K1 Nb7 O19 Pd1 [Pc, #7], (001) surface plane | r²SCAN | surface energy per unit area 1.00 J/m^2